With WC, we obtain for Ga3Pt2 (P-3m1) (fixed Pt2Cu3 cell) an electronic density of states near the Fermi level (within about 0.2 eV) of 0.215 states/eV per atom.
With r2SCAN+SOC, we obtain for TaTiC (P3m1) an electronic density of states near the Fermi level (within about 0.2 eV) of 0.869 states/eV per atom and an average Fermi velocity of 2.896 10⁵ m/s.
With GGA-PBEsol, we obtain for Nb3Sb (Pm-3n) (remark: doubtful) an electronic density of states near the Fermi level (within about 0.2 eV) of 0.467 states/eV per atom.
With r²SCAN, we obtain for L12 ScGa3 (Pm-3m) (-2.25% biaxial strain in the (111) plane, other dimensions held) an electronic density of states near the Fermi level (within about 0.2 eV) of 0.396 states/eV per atom, a direction-averaged Drude plasma frequency of 6.978 eV, a basal-plane Drude plasma energy ħω_p of 6.888 eV, a free-carrier plasma energy in the c direction of 7.155 eV, a ρ0λ averaged over transport directions of 9.687 10⁻¹⁶ Ω m² and a (ρλ)_ab of 10.01 10⁻¹⁶ Ω m².
With GGA-PBEsol, we obtain for Ga6La (Pm-3m) (remark: doubtful: the average over energy may be far from the value at the Fermi level itself, and can even change the other way) an electronic density of states near the Fermi level (within about 0.2 eV) of 0.895 states/eV per atom.
With PW91, we obtain for shandite Sn2Ni3S2 an electronic density of states near the Fermi level (within about 0.2 eV) of 0.555 states/eV per atom.
Calculations on HfMoC (P3m1) with GGA-PBE yield an electronic density of states near the Fermi level (within about 0.2 eV) of 0.652 states/eV per atom and an average Fermi velocity of 2.181 10⁵ m/s.
Calculations on AlInNSb (R3m) with r²SCAN yield an electronic density of states near the Fermi level (within about 0.2 eV) of 0.167 states/eV per atom, a direction-averaged Drude plasma frequency of 2.846 eV, a basal-plane Drude plasma energy ħω_p of 3.136 eV, a free-carrier plasma energy in the c direction of 2.154 eV, a ρ0λ averaged over transport directions of 39.66 10⁻¹⁶ Ω m² and a (ρλ)_ab of 33.15 10⁻¹⁶ Ω m².